{"formula": "cyclo[C(C(C)(CH2))CH(O)CHC(C)CHCH]* → cyclo[C(C(C)(CH2))CH(O)CC(C)CHCH]* + H* on Ru(0001)", "xc": "harmonic transition-state theory on RPBE//rev-vdW-DF2", "log10 k_fwd (s⁻¹) at 200 °C": -0.4, "log10 k_fwd (s⁻¹) at 300 °C": 2.1, "log10 k_fwd (s⁻¹) at 400 °C": 3.9, "log10 of the reverse rate constant in s⁻¹ at 300 °C, per site at unit coverages": 8.5}